LaLuAl2O6 (space group P4/mmm, no. 123) by SevenNet-l3i5 (machine-learned potential) → formation energy -3.22 eV/atom